r2SCAN+rVV10 run on Ag2CdSSe3Sn in Cm, #8 finished: cell volume per atom = 26.6 Å^3/atom
r²SCAN run on CoFe2Lu in R-3m, #166, (0001) surface finished: energy of adsorption of H2O (r²SCAN meta-GGA) = -0.95 eV, energy of adsorption of NH3 (r²SCAN meta-GGA) = -1.01 eV, ΔEad(H2O) − ΔEad(NH3) from DFT with r²SCAN = 0.059 eV
r2SCAN (on a learned potential's structures, which DFT didn't relax again where its forces were small, with any size correction from that potential's own relaxations) run on CrLi4O5 in C2/c, #15 finished: hydrogen interstitial migration energy along the most favorable pathway = 0.682 eV
r2SCANh run on CdMg28O32SnZn2 in I4/mmm, #139 finished: net magnetic moment μ = 0.00 Bohr magnetons per atom
GGA-PBEsol run on TbTa2Os2 in I4/mmm, (103) surface finished: surface energy γ = 2.20 J/m^2
r²SCAN run on B4Ca2PtRh4 in Fmmm, #69, (021) surface finished: surface energy γ = 1.85 J/m^2
r²SCAN run on A15 Nb3Te, (110) surface finished: energy of fluorine adsorption with the regularized-restored SCAN (r²SCAN) functional = -2.645 eV
r²SCAN run on AsLaNRu2 in Cmcm, #63 finished: formation energy = -0.76 eV per atom
r²SCAN run on GeLaNNi in P4/nmm, #129 finished: calculated density = 7.36 g/cm³, E_hull (compound itself excluded from the hull) = -77 meV/atom, cohesive energy = 5.29 eV per atom, density of states at the Fermi level = 0.34 per eV per atom
r2SCAN+rVV10 run on Hf3Se2 in P63/mmc, #194 finished: bulk elastic modulus = 133 GPa
r²SCAN run on Bi11F36Pb in C2, #5, (310) surface finished: surface energy γ = 0.45 J/m^2
r2SCAN+rVV10 run on Nb3S4 in P63/m, #176 finished: calculated density = 5.01 g/cm³, E_hull (compound itself excluded from the hull) = -10 meV/atom, cohesive energy = 5.97 eV per atom, density of states at the Fermi level = 0.46 per eV per atom
r²SCAN run on TaBeZn in Imma, (101) surface finished: surface energy γ = 2.49 J/m^2
r2SCAN+U run on CoO32W8Zn15 in P1, #1 finished: formation energy = -1.69 eV per atom
r²SCAN run on Ga23N24O24SbZn24 in Cm, #8 finished: calculated density = 5.89 g/cm³, E_hull (compound itself excluded from the hull) = 90 meV/atom, cohesive energy = 4.03 eV per atom
GGA-PBEsol run on C4NbZr3 in R-3m, #166 finished: calculated density = 7.03 g/cm³, E_hull (compound itself excluded from the hull) = 7 meV/atom, density of states at the Fermi level = 0.28 per eV per atom
r²SCAN run on Cs12F28Ir3V in Immm, #71, (010) surface finished: surface energy γ = 0.21 J/m^2
r²SCAN run on Ag16O32Si7SnZn8 in P1, #1 finished: formation energy = -1.52 eV per atom
r2SCAN+rVV10 run on K2TeBr2Cl4 in I4/m, (301) surface finished: surface energy γ = 0.18 J/m^2
r2SCAN+rVV10 run on La4Bi2Te in P4/mmm finished: cell volume per atom = 39.0 Å^3/atom
r²SCAN run on IrNi3Si2 in Pmc21, #26 finished: formation energy = -0.56 eV per atom
a search for surface states (r2SCAN) run on orthorhombic MgN2Si in Pna21, #33 finished: calculated extent of unoccupied surface states into the band gap = 1.30 eV, calculated extent of occupied surface states into the band gap = 0.76 eV, calculated total in-gap energy width of surface states = 2.06 eV
r2SCAN+rVV10 run on CoGa15Bi8P8 in C2 finished: net magnetic moment μ = 0.06 Bohr magnetons per atom
r²SCAN run on Hg3S2Te in Cc, #9, (010) surface finished: VBM depth below vacuum = 5.43 eV
r²SCAN run on GaNi2Y2 in Immm, #71, (011) surface, spin polarisation off finished: work function φ = 2.90 eV
HSE run on Cd7Hg8O16Ti in C2/m, #12 finished: formation energy = -0.85 eV per atom
r²SCAN run on Mg2Zn7 in R-3m, #166, (11-29) surface finished: surface energy γ = 0.87 J/m^2
a hydrogen-like model (on r2SCAN's band mass) run on H6LaNaOs in F-43m, #216, Ca substitutional on Na (remark: a hydrogen-like estimate) finished: HSE06 ionization energy of the deepest defect level, measured from the nearer band edge = 0.08 eV, EC − ED of the dopant (HSE06) = 0.08 eV
HSE run on Al4BaSe7 in Pc, #7 finished: calculated min. direct gap = 3.34 eV
RPBE run on Ag3Pd4 in R-3m, #166, (0001) surface, slab: large finished: energy of oxygen adsorption with the revised Perdew–Burke–Ernzerhof (RPBE) functional = 1.41 eV
r2SCAN, intrinsic part, bands filled at 300 K run on Ba6O18PtTi5 in P3m1, #156 finished: r2SCAN SHC = 1 ħ/e S/cm, unconventional spin Hall conductivity (r²SCAN, spin polarisation along the spin flow) = 0 ħ/e S/cm
DD-r2SCANH with spin-orbit coupling run on Li2Mo3S4 in P1 finished: Eg^dir − Eg (DD-r2SCANH) = 0.15 eV